C10H8BI2N2 (P-1) was studied in r2SCAN+D3(BJ), where its lowest optical phonon at the zone centre (negative if imaginary) equals 28.23 cm⁻¹. Within PET-OMat-S (machine-learned potential), Co2Fe5Mn (I4/mmm) is found to have a lowest optical phonon at the zone centre (negative if imaginary) of 162.4 cm⁻¹. Within MACE-MPA-0 (machine-learned potential), Fe5Ga2Ge (I4/mmm) is found to have a lowest optical phonon at the zone centre (negative if imaginary) of 93.56 cm⁻¹. Within PET-OMAD-S (machine-learned potential), Pb3SnS3Te (Amm2) is found to have a lowest optical phonon at the zone centre (negative if imaginary) of -76.35 cm⁻¹. Within PET-MAD-S 1.6 (machine-learned potential), Cu3Ta13 (Amm2) is found to have a lowest optical phonon at the zone centre (negative if imaginary) of 66.32 cm⁻¹. H5InNa2 (P4/mmm) was studied in GGA-PBEsol, where its lowest optical phonon at the zone centre (negative if imaginary) equals -450.1 cm⁻¹. Mn5Fe2Co7 (P4/mmm) was studied in GGA-PBEsol, where its lowest optical phonon at the zone centre (negative if imaginary) equals 68.37 cm⁻¹. Within PET-OMat-S (machine-learned potential), Ag4CoCu4 (I4/mmm) (remark: not the ground state) is found to have a lowest optical phonon at the zone centre (negative if imaginary) of 77.54 cm⁻¹.